DFT results

ligand substitution in aqueous medium ([WO2(OH)2(H2O)2] + C2H5NO2 ⇄ [WO2(C2H4NO2)(OH)(H2O)] + 2 H2O) (ligand, in any protonation state: glycinate) was studied in ωB97M-V/SMD//B3LYP-D4 with 12 explicit outer waters (remark: not checked against measurements, and ωB97M-V/SMD's mean absolute error on binding constants is 1.8 log units), where its log_10 K (25 °C) equals 1.8 and its ΔG° of reaction at 25 °C equals -10.2 kJ mol⁻¹. Within ωB97X-D3(BJ), gaseous RhH2Cl⁻ (doublet, anion of: chlorodihydridorhodium) is found to have a Hirshfeld charge on Rh of -0.10 e, a per-atom H Hirshfeld charge of -0.17 e, a Hirshfeld charge on Cl of -0.57 e, an integrated spin density on the Rh atom (Hirshfeld partitioning) of 1.00, a Hirshfeld ρs per H atom of 0.00 and an integrated spin density on the Cl atom (Hirshfeld partitioning) of 0.01. a pair of neutral Br and Cd atoms in vacuum (lowest state found, referenced to the free atoms) was studied in scalar-relativistic r2SCAN (remark: not checked against measurements), where its energy relative to the separated atoms at R = 0.3 Å equals 10116.5 eV, its energy relative to the separated atoms at R = 0.35 Å equals 6840.9 eV, its energy relative to the separated atoms at R = 0.4 Å equals 4852.1 eV, its energy relative to the separated atoms at R = 0.45 Å equals 3423.0 eV, its energy relative to the separated atoms at R = 0.5 Å equals 2454.9 eV and its energy relative to the separated atoms at R = 0.6 Å equals 1373.7 eV. Within binary-encounter-Bethe (BEB) theory on Hartree-Fock orbitals with an ωB97M-V threshold, gaseous BCl(NMe2) (name: chloro(dimethylamido)boron) (remark: not checked against measurements) is found to have a Maxwellian EII rate coefficient at kT_e = 2 eV of 4.3e-16 m³/s, a Maxwellian EII rate coefficient at kT_e = 3 eV of 2.8e-15 m³/s, a Maxwellian EII rate coefficient at kT_e = 5 eV of 1.6e-14 m³/s and a Maxwellian EII rate coefficient at kT_e = 10 eV of 8.4e-14 m³/s. Within DFT-PBEsol, the band of the N-H stretch of NH bonded to two Si (2 modes per cell) on a-Si2N2O with NH2, OH and NH surface densities of 1.7, 3.4 and 3.4 nm⁻² (1.2 nm² per periodic cell) (remark: not checked against measurements; one small patch, and a learned potential made the glass; rough, from few k-points) is found to have an IR band intensity per simulation cell (sum over both field directions parallel to the surface) of 480 km/mol. One impact of a neutral 8 eV He atom on clean W(100) (incident along the normal, on a line that passes 1.46 Å from W at the top and 1.59 Å from W at the top, slab at 0 K) was studied in r2SCAN molecular dynamics (remark: one trajectory, not a mean), where its maximum depth reached by the incident He (zero at the highest slab atom, positive into the slab) equals 0.12 Å, its minimum projectile–W distance along the trajectory equals 1.49 Å and its highest recoil energy among the slab's tungsten atoms equals 0.25 eV. Within DFT-r2SCAN, Si3N4 (space group P63/m) (β-Si3N4-type structure, in tension along [10-11], other stresses relaxed) is found to have a bond distance r_Si–N (bond with the largest elongation, ε_tensile = 0%) of 1.729 Å, a bond distance r_Si–N (bond with the largest elongation, ε_tensile = 1%) of 1.735 Å, a bond distance r_Si–N (bond with the largest elongation, ε_tensile = 2.5%) of 1.744 Å, a bond distance r_Si–N (bond with the largest elongation, ε_tensile = 5%) of 1.762 Å, a bond distance r_Si–N (bond with the largest elongation, ε_tensile = 7.5%) of 1.782 Å and a bond distance r_Si–N (bond with the largest elongation, ε_tensile = 10%) of 1.806 Å. An H atom (neighbours Zn at 1.75 Å (which has 4 O), In at 2.12 Å (5 O); nearest O at 2.40 and 2.56 Å) with the most spin in its sphere at interstitial H (charge 0; as H on metal; nearest metals Zn at 1.7 Å, In at 2.1 Å, Zn at 3.0 Å, Zn at 3.3 Å and In at 3.4 Å) in amorphous In-Zn oxide (In:Zn = 2:1) was studied in HSE06 on r2SCAN geometries (remark: a learned potential made the glass; the structure isn't a minimum in HSE06; this form is never the stable one in HSE06), where its local s spin magnetization inside the PAW sphere equals 0.229 electrons.